Computed values

Calculations on gaseous Pb(OH)4 (name: tetrahydroxolead) with G0W0@ωB97X-D3(BJ)//ωB97X-D3(BJ) (remark: not checked against measurements) yield an ionisation energy of occupied level 2, counted from the highest, degenerate levels grouped of 12.0 eV, an ionisation energy of occupied level 3, counted from the highest, degenerate levels grouped of 12.9 eV, an ionisation energy of occupied level 4, counted from the highest, degenerate levels grouped of 14.6 eV, an ionisation energy of occupied level 5, counted from the highest, degenerate levels grouped of 16.6 eV, an ionisation energy of occupied level 6, counted from the highest, degenerate levels grouped of 18.9 eV and an ionisation energy of occupied level 7, counted from the highest, degenerate levels grouped of 30.5 eV.
With G0W0@ωB97X-D3(BJ)//ωB97X-D3(BJ), we obtain for gaseous Sn(OMe)4 (name: tetramethoxotin) (remark: not checked against measurements) an ionisation energy of occupied level 2, counted from the highest, degenerate levels grouped of 11.3 eV, an ionisation energy of occupied level 3, counted from the highest, degenerate levels grouped of 11.6 eV, an ionisation energy of occupied level 4, counted from the highest, degenerate levels grouped of 12.4 eV, an ionisation energy of occupied level 5, counted from the highest, degenerate levels grouped of 14.9 eV, an ionisation energy of occupied level 6, counted from the highest, degenerate levels grouped of 15.0 eV and an ionisation energy of occupied level 7, counted from the highest, degenerate levels grouped of 15.5 eV.
With G0W0@ωB97X-D3(BJ)//ωB97X-D3(BJ), we obtain for gaseous InOCl (name: chlorooxoindium) (remark: not checked against measurements) an ionisation energy of occupied level 2, counted from the highest, degenerate levels grouped of 11.5 eV, an ionisation energy of occupied level 3, counted from the highest, degenerate levels grouped of 12.9 eV, an ionisation energy of occupied level 4, counted from the highest, degenerate levels grouped of 14.8 eV, an ionisation energy of occupied level 5, counted from the highest, degenerate levels grouped of 23.7 eV, an ionisation energy of occupied level 6, counted from the highest, degenerate levels grouped of 25.8 eV and an ionisation energy of occupied level 7, counted from the highest, degenerate levels grouped of 26.2 eV.
With G0W0@ωB97X-D3(BJ)//ωB97X-D3(BJ), we obtain for gaseous InCl2(SMe) (name: dichloro(methanethiolato)indium) (remark: not checked against measurements) an ionisation energy of occupied level 2, counted from the highest, degenerate levels grouped of 10.8 eV, an ionisation energy of occupied level 3, counted from the highest, degenerate levels grouped of 11.7 eV, an ionisation energy of occupied level 4, counted from the highest, degenerate levels grouped of 12.1 eV, an ionisation energy of occupied level 5, counted from the highest, degenerate levels grouped of 12.6 eV, an ionisation energy of occupied level 6, counted from the highest, degenerate levels grouped of 13.3 eV and an ionisation energy of occupied level 7, counted from the highest, degenerate levels grouped of 14.7 eV.
With G0W0@ωB97X-D3(BJ)//ωB97X-D3(BJ), we obtain for gaseous ZnEt2(NH3) (name: amminediethylzinc) (remark: not checked against measurements) an ionisation energy of occupied level 2, counted from the highest, degenerate levels grouped of 9.3 eV, an ionisation energy of occupied level 3, counted from the highest, degenerate levels grouped of 11.7 eV, an ionisation energy of occupied level 4, counted from the highest, degenerate levels grouped of 11.8 eV, an ionisation energy of occupied level 5, counted from the highest, degenerate levels grouped of 12.0 eV, an ionisation energy of occupied level 6, counted from the highest, degenerate levels grouped of 12.3 eV and an ionisation energy of occupied level 7, counted from the highest, degenerate levels grouped of 12.5 eV.
With G0W0@ωB97X-D3(BJ)//ωB97X-D3(BJ), we obtain for gaseous SnCl2(thf) (name: dichloro(tetrahydrofuran)tin) (remark: not checked against measurements) an ionisation energy of occupied level 2, counted from the highest, degenerate levels grouped of 10.5 eV, an ionisation energy of occupied level 3, counted from the highest, degenerate levels grouped of 10.8 eV, an ionisation energy of occupied level 4, counted from the highest, degenerate levels grouped of 11.0 eV, an ionisation energy of occupied level 5, counted from the highest, degenerate levels grouped of 11.3 eV, an ionisation energy of occupied level 6, counted from the highest, degenerate levels grouped of 11.5 eV and an ionisation energy of occupied level 7, counted from the highest, degenerate levels grouped of 12.0 eV.
Calculations on gaseous TeMeBr (name: bromo(methyl)tellurium) with G0W0@ωB97X-D3(BJ)//ωB97X-D3(BJ) (remark: not checked against measurements) yield an ionisation energy of occupied level 2, counted from the highest, degenerate levels grouped of 10.4 eV, an ionisation energy of occupied level 3, counted from the highest, degenerate levels grouped of 11.2 eV, an ionisation energy of occupied level 4, counted from the highest, degenerate levels grouped of 11.7 eV, an ionisation energy of occupied level 5, counted from the highest, degenerate levels grouped of 12.5 eV, an ionisation energy of occupied level 6, counted from the highest, degenerate levels grouped of 15.1 eV and an ionisation energy of occupied level 7, counted from the highest, degenerate levels grouped of 18.9 eV.
With G0W0@ωB97X-D3(BJ)//ωB97X-D3(BJ), we obtain for gaseous InCl3(py) (name: trichloro(pyridine)indium) (remark: not checked against measurements) an ionisation energy of occupied level 2, counted from the highest, degenerate levels grouped of 11.2 eV, an ionisation energy of occupied level 3, counted from the highest, degenerate levels grouped of 11.3 eV, an ionisation energy of occupied level 4, counted from the highest, degenerate levels grouped of 11.9 eV, an ionisation energy of occupied level 5, counted from the highest, degenerate levels grouped of 12.3 eV, an ionisation energy of occupied level 6, counted from the highest, degenerate levels grouped of 12.3 eV and an ionisation energy of occupied level 7, counted from the highest, degenerate levels grouped of 12.4 eV.
Calculations on gaseous TeCl2 (name: tellurium dichloride) with G0W0@ωB97X-D3(BJ)//ωB97X-D3(BJ) (remark: not checked against measurements) yield an ionisation energy of occupied level 2, counted from the highest, degenerate levels grouped of 12.0 eV, an ionisation energy of occupied level 3, counted from the highest, degenerate levels grouped of 12.2 eV, an ionisation energy of occupied level 4, counted from the highest, degenerate levels grouped of 13.0 eV, an ionisation energy of occupied level 5, counted from the highest, degenerate levels grouped of 13.5 eV, an ionisation energy of occupied level 6, counted from the highest, degenerate levels grouped of 14.3 eV and an ionisation energy of occupied level 7, counted from the highest, degenerate levels grouped of 19.9 eV.
With G0W0@ωB97X-D3(BJ)//ωB97X-D3(BJ), we obtain for gaseous TeHCl (name: chlorohydridotellurium) (remark: not checked against measurements) an ionisation energy of occupied level 2, counted from the highest, degenerate levels grouped of 11.5 eV, an ionisation energy of occupied level 3, counted from the highest, degenerate levels grouped of 12.4 eV, an ionisation energy of occupied level 4, counted from the highest, degenerate levels grouped of 12.9 eV, an ionisation energy of occupied level 5, counted from the highest, degenerate levels grouped of 14.0 eV, an ionisation energy of occupied level 6, counted from the highest, degenerate levels grouped of 20.3 eV and an ionisation energy of occupied level 7, counted from the highest, degenerate levels grouped of 25.4 eV.
Calculations on gaseous InClI2 (name: chlorodiiodoindium) with G0W0@ωB97X-D3(BJ)//ωB97X-D3(BJ) (remark: not checked against measurements) yield an ionisation energy of occupied level 2, counted from the highest, degenerate levels grouped of 10.4 eV, an ionisation energy of occupied level 3, counted from the highest, degenerate levels grouped of 10.6 eV, an ionisation energy of occupied level 4, counted from the highest, degenerate levels grouped of 11.0 eV, an ionisation energy of occupied level 5, counted from the highest, degenerate levels grouped of 12.0 eV, an ionisation energy of occupied level 6, counted from the highest, degenerate levels grouped of 12.2 eV and an ionisation energy of occupied level 7, counted from the highest, degenerate levels grouped of 14.6 eV.
With G0W0@ωB97X-D3(BJ)//ωB97X-D3(BJ), we obtain for gaseous [LiI]2 (name: lithium iodide dimer) (remark: not checked against measurements) an ionisation energy of occupied level 2, counted from the highest, degenerate levels grouped of 9.6 eV, an ionisation energy of occupied level 3, counted from the highest, degenerate levels grouped of 9.7 eV, an ionisation energy of occupied level 4, counted from the highest, degenerate levels grouped of 9.9 eV, an ionisation energy of occupied level 5, counted from the highest, degenerate levels grouped of 10.8 eV and an ionisation energy of occupied level 6, counted from the highest, degenerate levels grouped of 20.2 eV.